DFT results

crystal, symmetry, case, functional, result
GaSc2N3, I4/mmm, uniaxial strain ∥ [001]: -3%, DFT (PBEsol), "speed of sound (longitudinal, polycrystalline) 8.864 km s⁻¹; transverse sound velocity vt of the polycrystalline aggregate 5.272 km s⁻¹; elastic-constant Debye temperature TD 792.6 K"
Mo2Ta, Fmmm, -, rev-vdW-DF2, volume per atom 16.4 Å³ per atom
Ni2LaP2, I4/mmm, -, DFT (PBEsol), bulk modulus B0 139 GPa
α-AlLiO2, -, strained +3.38% in shear between [0001] and [1-100], GW (G0W0@PBE), computed minimum direct band gap 9.260 eV